Computed values

Ta2NiGe (No. 11), (001) slab, 13.1 Å thick by r²SCAN → average nearest-neighbour interatomic distance 2.451 angstrom, extent of the slab's atomic coordinates along the surface normal 11.24 angstrom, minimum distance between any two atoms 2.318 angstrom
Sc2Mn2Ga2C (No. 12), (010) slab, 6.6 Å thick by r²SCAN → average nearest-neighbour interatomic distance 2.138 angstrom, extent of the slab's atomic coordinates along the surface normal 5.587 angstrom, minimum distance between any two atoms 1.849 angstrom
NiAu2Zn3, (101) slab, thickness ≈ 9 Å, indices referred to the ordered cell, Pd substituted for the outermost Au by PBEsol → average nearest-neighbour interatomic distance 2.495 angstrom, geometric thickness (center to center of the outermost atoms) 7.223 angstrom, minimum distance d_min from a substitution site to any atom in the rest of the slab 2.520 angstrom
MnCu3Al6 (No. 156), (11-20) slab, 8.2 Å thick by r²SCAN → average nearest-neighbour interatomic distance 2.473 angstrom, extent of the slab's atomic coordinates along the surface normal 6.600 angstrom, minimum distance between any two atoms 2.434 angstrom
Mo2Cr (No. 164), (0001) slab, 7.9 Å thick by r²SCAN → average nearest-neighbour interatomic distance 2.493 angstrom, extent of the slab's atomic coordinates along the surface normal 6.566 angstrom, minimum distance between any two atoms 2.437 angstrom
Pt6Ag5 (No. 12), (100) slab, 7.4 Å thick by r²SCAN → average nearest-neighbour interatomic distance 2.718 angstrom, extent of the slab's atomic coordinates along the surface normal 6.353 angstrom, minimum distance between any two atoms 2.643 angstrom
V8Ni (No. 139), (100) slab, 13.0 Å thick by PBEsol → average nearest-neighbour interatomic distance 2.498 angstrom, extent of the slab's atomic coordinates along the surface normal 11.45 angstrom, minimum distance between any two atoms 2.435 angstrom
Pt2Ni5Ga2 (No. 12), (110) slab, 10.1 Å thick by r²SCAN → average nearest-neighbour interatomic distance 2.447 angstrom, extent of the slab's atomic coordinates along the surface normal 9.407 angstrom, minimum distance between any two atoms 2.381 angstrom
scheelite-type LiBiF4, (101) slab, 14.3 Å thick by HSE06 → average nearest-neighbour interatomic distance 1.969 angstrom, extent of the slab's atomic coordinates along the surface normal 13.20 angstrom, minimum distance between any two atoms 1.796 angstrom
PbO2 (lead(IV) oxide) (No. 87), (100) slab, 11.2 Å thick by r²SCAN → average nearest-neighbour interatomic distance 2.151 angstrom, extent of the slab's atomic coordinates along the surface normal 10.91 angstrom, minimum distance between any two atoms 2.108 angstrom
Ti2Cu3Al (No. 194), (10-10) slab, 12.8 Å thick by r²SCAN → average nearest-neighbour interatomic distance 2.526 angstrom, extent of the slab's atomic coordinates along the surface normal 11.44 angstrom, minimum distance between any two atoms 2.348 angstrom
YbPdZn, (001) slab, around 8 angstroms thick, outermost ytterbium swapped out for lanthanum by PBEsol → average nearest-neighbour interatomic distance 2.682 angstrom, geometric thickness (center to center of the outermost atoms) 6.884 angstrom, minimum distance d_min from a substitution site to any atom in the rest of the slab 2.864 angstrom